Calculated properties

r²SCAN ΔSCF on r²SCAN+rVV10 geometries predicts that a surface O atom (bonded to Si, and to Ga of the adsorbate; 0.4 Å below the adsorbate-free surface's top heavy atom) beside the adsorbed product of the step O-GaCl2* + Sb(SiMe3)3 → O-GaCl(Sb(SiMe3)2)* + SiMe3Cl (earlier: GaCl3 monomer binds at O-H and loses Cl as HCl) on (101)-oriented α-cristobalite SiO$_{2}$ with a single-silanol surface concentration of 4.9 × 10¹⁴ cm⁻² (coverage 0.61 per nm²) (remark: its lab check passed, but had no case like this; the product may have lower forms; less sure, as electrons probably drifted into a level that the hole pulls down) has a core-level O 1s binding energy (from the vacuum level of the adsorbate-free surface, calibrated to one measured line) of 536.44 eV, a core-level O 1s binding-energy shift (relative to the substrate's own line) of -1.53 eV and a final-state (screening) part of the O 1s shift (relative to the substrate's own line) of -0.77 eV.
HSE06 ΔSCF on r²SCAN+rVV10 geometries gives a surface O atom (bonded to H and Hf, and to Si of the adsorbate; donating an H bond to Br; 0.1 Å above the adsorbate-free surface's top heavy atom) beside reacted SiBr4 (split into Br3Si (on Hf and O) and Br (on Hf)) on hydroxylated ($\bar{1}$11) face of monoclinic-phase HfO$_{2}$ bearing 2.3 terminal and 2.3 bridging OH groups per square nanometer (coverage 0.76 per nm²) (remark: its lab check passed, but had no case like this; other products may be lower) a core-level O 1s binding energy (from the vacuum level of the adsorbate-free surface, calibrated to one measured line) of 537.65 eV and a core-level O 1s binding-energy shift (relative to the substrate's own line) of 2.45 eV.